Simulation summary

| Formula | Symmetry | System | Method | Remark | Result |
|---|---|---|---|---|---|
| Mo(110) with a terrace Cl density of 5.4 per nm² | - | etch step *MoOCl + *Cl → MoOCl2(g) (the Mo is an adatom, and takes Cl from the terrace), 1.12 nm² cell | r2SCAN+rVV10 | not checked against measurements | energy of reaction to the adsorbed products, desorption energy not included 0.23 eV |
| F⁺ fragment ion production via e⁻ + RhF<sub>2</sub>(OH) → RhF(OH) + F⁺ + 2e⁻ in the gas phase | - | - | r2SCAN-D4//ωB97X-D3(BJ) | not checked against measurements | thermodynamic energy threshold E<sub>thr</sub> at 0 K 21.06 eV |
| 4H-SiC(0001), with one OH on each top Si atom | - | Mo atom (in ClMoO2; bonded to 2 O and Cl, and to 3 O of the surface) of the adsorbed product of the step O-H* + MoO2Cl2 → O-MoO2Cl* + HCl, coverage 1.02 per nm² | r2SCAN ΔSCF on r2SCAN+rVV10 geometries | its lab check passed, but had no case like this; an idealized termination; its calibration, in a metal, may not carry over; the product may have lower forms; less sure, as electrons probably drifted into a level that the hole pulls down; functionals disagree widely; less sure for a transition metal in a compound | Mo 3d5/2 BE (vs. E<sub>vac</sub> of the adsorbate-free surface, one-point calibration to experiment) 237.01 eV |
| amorphous Al<sub>2</sub>O<sub>3</sub> with 7.2 OH/nm² | - | MoCl5 adsorbed on a full inhibitor layer of (dimethylamino)dimethyl(octyl)silane (bound by SiMe2(nOct)(NMe2) + H* → SiC10H23* + C2H7N; 2.7 per nm²), less one molecule per cell,, 1.11 nm² cell | HSE06-D3(BJ)//r2SCAN+rVV10 | not checked against measurements; energies may be too low, as the slab itself rearranged; it binds more strongly between the inhibitors; one patch of a glass that a learned potential made; the slab has a lower form | E<sub>ads</sub> of the molecule (negative = bound) -1.00 eV |
| amorphous indium gallium zinc oxide with an atomic ratio of In:Ga:Zn = 4:2:3 | - | O atom (bonded to 1 In and 2 Ga; 2.80 Å from the defect) at interstitial H (charge -1; as H on metal; nearest metals In at 1.8 Å, Ga at 2.3 Å, Ga at 2.7 Å, Zn at 2.8 Å and Zn at 3.0 Å) | LAK on r2SCAN geometries | such values missed their lab check; a learned potential made the glass; usually not the lowest form at this charge | NQCC C_Q for ¹⁷O 4.36 MHz |
| the reaction NH3* → NH2* + H* on Ir(111) precovered with 13.6 F per nm² | - | 1.03 nm² cell | harmonic transition-state theory on optB88-vdW//rev-vdW-DF2 | the same calculation in rev-vdW-DF2 missed its lab check on clean surfaces' barriers; any barrier to entering the layer is left out | log10 of the reactive sticking probability at 300 °C, assuming no blocking by the layer 0.0 |
| L12 Al3Li(111) roughened by a half-monolayer strip of its own atoms between two straight steps | - | steps about 14.7 Å apart, 166 Å² surface cell | DFT-r2SCAN | not checked against measurements | share of surface-reflected electrons that conserve k∥ 0.47; interband share of electron reflection 0.40 |
| hydrogen-transfer step N<sub>2</sub>H<sub>4</sub>* + Me-amd* → NH<sub>2</sub>NH* + HMe-amd* over Ru(0001) | - | HMe-amd: N,N'-dimethylacetamidine, Me-amd: N,N'-dimethylacetamidinate | r2SCAN+rVV10//rev-vdW-DF2 | the same calculation in rev-vdW-DF2 missed its lab check | activation barrier with respect to the separately adsorbed reactants 0.57 eV |
| tetragonal (P42/nmc) Hf0.5Zr0.5O2 with Ce on 6.25% of the cation sites | - | clamped to the polar phase's (111) plane at -2% biaxial strain, in its own lowest orientation, one quasi-random Hf15Zr15Ce2O64 cell | DFT (LDA) | not checked against measurements; the tetragonal cell is distorted, and is tetragonal only on average | tr(ε<sub>∞</sub>)/3 5.40 |
| indium zinc oxide (amorphous, 1 In per 3 Zn) | - | Zn atom (bonded to 4 O; 3.95 Å from the defect) at interstitial H (charge +1; as a hydroxyl; nearest metals Zn at 2.4 Å, Zn at 2.5 Å, Zn at 2.6 Å, In at 2.7 Å and Zn at 2.8 Å) | DFT-r2SCAN | such values missed their lab check; a learned potential made the glass; includes a lasting rearrangement of the glass | zinc-67 quadrupolar coupling C_Q -13.0 MHz; asymmetry parameter of the nuclear quadrupole interaction 0.54 |
| m-HfO<sub>2</sub> | - | Al-Al pair (AlHf–AlHf), charge -2 | DFT-r2SCAN | - | Bader charge on a single O atom at 2.8 Å from the defect centre, the lower of 2 distinct values there -1.45 e; O QTAIM charge (single atom, 2.8 Å from the defect centre, higher-valued of 2 site types there) -1.37 e; Bader charge on a single Hf atom at 3.0 Å from the defect centre 2.64 e; Bader charge on a single O atom at 3.0 Å from the defect centre -1.41 e; Bader charge on a single O atom at 3.4 Å from the defect centre -1.30 e; ⟨q<sub>Bader</sub>⟩ over 3 O atoms at 3.8 Å from the defect centre -1.41 e |
| gaseous Ni(O2CH)2⁺ | - | doublet, cation of: bis(formato)nickel | PBE0-D3(BJ)//ωB97X-D3(BJ) | - | electronic energy of the quartet relative to the doublet 0.73 eV |
| As-doped 3C-SiC (F-43m, 4.5×10²⁰ cm⁻³, 0.926% of Si sites substituted) | - | periodic array of neutral dopants, at the undoped r2SCAN lattice, no spin-orbit coupling | DFT-r2SCAN | not checked against measurements | Fermi energy measured from the bottom of the conduction band in the dopant-free host with as many added electrons and a uniform neutralizing background 0.305 eV |
| the reaction SiBrI2* → SiI2* + Br* on Si-terminated C54-TiSi2(111) | - | - | r2SCAN+rVV10//rev-vdW-DF2 | not checked against measurements | ΔE<sub>rxn</sub> (species adsorbed separately) -0.08 eV |
| diamond cubic Si | Fd-3m | Ag-H pair (Ag<sub>Si</sub>–H<sub>i</sub>), charge -1, spin 1/2, about Cs symmetry, nucleus: Si with 4 Si at 2.36 to 2.37 Å, 2.36 Å from the atom with the most spin, mean of 2 alike | r2SCAN on HSE06 geometries | not fully relaxed; the isotropic part lacks core polarization | A<sub>iso</sub>(²⁹Si) -17.4 MHz; ²⁹Si anisotropic HFCC A<sub>aniso</sub> (A∥ = A<sub>iso</sub> + 2A_aniso) -3.42 MHz |
| amorphous indium gallium zinc oxide with an atomic ratio of In:Ga:Zn = 2:1:2 | - | O atom (neighbours Ga at 1.82 Å (which has 4 O), Ga at 1.85 Å (5 O), Zn at 2.10 Å (5 O); 3.34 Å from the defect) at an O vacancy holding one H (charge +1; as H on metal; the missing O was bonded to 2 In and 2 Zn; nearest metals In at 2.1 Å, In at 2.3 Å, Zn at 2.5 Å, Zn at 3.1 Å and In at 3.7 Å) | DFT-r2SCAN | such values missed their lab check; a learned potential made the glass | NQCC C_Q for ¹⁷O 3.86 MHz; asymmetry parameter of the nuclear quadrupole interaction 0.29 |
| polar Pca2₁ orthorhombic ZrO<sub>2</sub> | - | (001) film at +2% biaxial strain | G0W0@r2SCAN on r2SCAN+rVV10 geometries | not checked against measurements | theoretical bandgap 5.74 eV |
| gas-phase ligand-exchange reaction MoI<sub>4</sub> + Si<sub>2</sub>H<sub>6</sub> → MoHI<sub>3</sub> + SiH<sub>3</sub>SiH<sub>2</sub>I | - | - | ωB97X-D3(BJ) | - | length of the new molybdenum–hydrogen bond in the first reaction product 1.65 angstrom; Mayer bond order of the new Mo-H bond in the first product 0.97; first product's Hirshfeld charge on molybdenum 0.36 e; length of the newly formed Si–I bond in the second product 2.43 angstrom; Si-I Mayer BO (bond formed, product 2) 1.12; Hirshfeld atomic charge of silicon at the reaction centre in the second product 0.19 e |
| gaseous Mo(NtBu)F2 | - | name: (tert-butylimido)difluoromolybdenum | ωB97M-V//ωB97X-D3(BJ) | - | E(cation, optimized) − E(cation, neutral geometry) -0.53 eV; energy of the optimised anion relative to the vertically formed anion -0.07 eV |
| gadolinium-doped wurtzite AlN (16.7% of cation sites) | - | stress-free, one quasi-random Al40Gd8N48 cell | DFT-PBEsol | - | static dielectric tensor component ε<sub>11</sub> = ε<sub>22</sub> at constant strain (3 ∥ c) 9.94; static relative permittivity ε<sub>r</sub> along c at constant strain 12.16 |
| amorphous InGaZnO<sub>4</sub> generated with a cooling rate of 270 K/ps | - | Ga atom (bonded to 4 O; 3.62 Å from the defect) at an O vacancy holding one H (charge -1; as H on metal; the missing O was bonded to 2 In and 1 Ga; nearest metals Zn at 1.7 Å, In at 2.0 Å, In at 2.5 Å, Zn at 3.0 Å and Ga at 3.5 Å) | DFT-r2SCAN | not checked against measurements; a learned potential made the glass; it may ionize in a larger cell; metals trap two of the electrons, and in HSE06 such forms are almost never as stable as charge +1; without the cell's charged background, about 0.2 eV higher per unit of positive charge; with the core hole its sign may differ | initial-state contribution to the Ga 1s binding energy shift from the average over Ga atoms in the defect-free film -0.09 eV; defect-induced initial-state shift in the Ga 1s binding energy of the same atom 0.01 eV |
| gaseous TeOF3⁺ | - | triplet, cation of: trifluorooxotellurium | ωB97X-D3(BJ) | a ground state's spin is unsure | zero-point energy correction 0.211 eV; min. harmonic vib. freq. 96 1/cm; harmonic wavenumber of the highest-frequency mode 766 1/cm |
| Al | Fm-3m | vacancy of Al | DFT-PBEsol | this method missed its lab check | formation energy relative to the unstrained crystal at -1.5% hydrostatic volume strain -42 meV; formation energy relative to the unstrained crystal at +1.5% hydrostatic volume strain 39 meV; strain-induced change in formation energy, (111) biaxial strain of -2% -58 meV; strain-induced change in formation energy, (111) biaxial strain of +2% 60 meV; strain-induced shift in formation energy, uniaxial stress along [100], ε = -1% -6 meV; strain-induced shift in formation energy, uniaxial stress along [100], ε = +1% 11 meV |
| thermal atomic layer deposition of NiSi on the Ni/Si-terminated NiSi(111) surface using Ni(iPr-DAD)2 followed by SiH<sub>4</sub> | - | doses: 10 Pa for 2 s then 100 Pa for 10 s, with 5 s purges, iPr-dad: 1,4-diisopropyl-1,4-diazabutadiene | a mean-field microkinetic model on r2SCAN+rVV10//rev-vdW-DF2 (worse than guessing on published processes) | this model missed its lab check; growth from the precursor alone may be false; the model has no sink for the precursor's carbon, so any that stays limits growth; no growth of NiSi, with solid Si3N4 favoured; that may be false, as this functional puts deposition too far uphill | net Ni atom uptake per ALD cycle at 200 °C 0.00 atoms/nm²; net Si atom uptake per ALD cycle at 200 °C 0.00 atoms/nm²; net Ni atom uptake per ALD cycle at 300 °C 0.00 atoms/nm²; net Si atom uptake per ALD cycle at 300 °C 0.00 atoms/nm² |